DFT results

Calculations on MnGeCl4 (space group C2/m) with rVV10 (remark: doubtful) yield an orientationally averaged effective hole mass (harmonic average) of 1.405 mₑ.